With PBE+D3(BJ), we obtain for SnPtSe4 [C2/m] an a of 12.74 Å, a b-axis length of 3.810 Å, a lattice constant c of 6.578 Å, a calculated density of 7.604 g/cm^3, a mean nearest-neighbor separation of 2.563 Å and a cell angle beta (conventional cell) of 120.6 deg.
Calculations on hafnium titanate [P-4m2] with DFT-r2SCAN yield an atomic volume of 10.4 A^3/atom.
With GFN1-xTB (tight binding), we obtain for Ti2WMoS8 [P3m1] (shear strain of +3.6% between the [1-100] and [11-20] directions) a DOS within ~0.4 eV of E_F of 0.388 states/eV per atom, a strain-induced change in total energy of 3.620 meV per atom and a shear stress of 1.877 GPa.
With DFT-PBE, we obtain for a nanosheet of cobaltous chloride (uniaxial strain of +4% parallel to the shortest primitive vector) a CBM depth below vacuum of 5.90 eV.
With MACE-MPA-0 (machine-learned potential), we obtain for HfTi3Nb2N6 [P3m1] a lowest Γ-point phonon frequency excluding acoustic modes (imaginary reported as negative) of 73.82 cm^-1.
With DFT-PBE, we obtain for CaTi4Se8 [R-3m] (at the lattice parameters of CaTi4S8) a mean nearest-neighbor separation of 2.523 Å and a mean distance d_avg of the 3 nearest atoms from the Se site of 2.533 Å.
With DFT-PBE, we obtain for Y2PtZn [P4/mmm] a Debye temperature from elastic constants of 249.5 K.
With DFT-r2SCAN, we obtain for TiSiC2 [P3m1] (remark: doubtful) an electron effective mass of 0.30 m_e.